| crystal | functional | remark | log10 of the rate constant in cm³ molecule⁻¹ s⁻¹ (100 °C, high-pressure limit) | log10 of the rate constant in cm³ molecule⁻¹ s⁻¹ (200 °C, high-pressure limit) | log10 of the rate constant in cm³ molecule⁻¹ s⁻¹ (300 °C, high-pressure limit) | log10 of the rate constant in cm³ molecule⁻¹ s⁻¹ (400 °C, high-pressure limit) |
|---|---|---|---|---|---|---|
| the gas-phase abstraction W((CH3)3CN)2(N(CH3)2)2 + CH3 → W((CH3)3CN)2(CH3NCH2)(N(CH3)2) + CH4 | transition-state theory with Eckart tunneling on r2SCAN-D4//ωB97X-D3(BJ) | not checked against measurements | -15.5 | -15.2 | -14.9 | -14.6 |